First-principles data

Within r2SCAN+rVV10, a gain peak (mostly the antisymmetric C-H stretch of CH3 bonded to C; the lower in wavenumber of 2 such) in the infrared difference spectrum (after less before, reacting groups only, field normal to the surface, 20 cm-1 line width) of the step Ru(dmbd)(CO)3 → Ru(dmbd)(CO)2* + CO* (dmbd = 2,3-dimethylbutadiene) on clean Mo(110) (slab model with a cell area of 1.1 nm²) (remark: such values missed their lab check in r2SCAN+rVV10; the product may have lower forms) is found to have a harmonic vibrational frequency of 3050 cm⁻¹.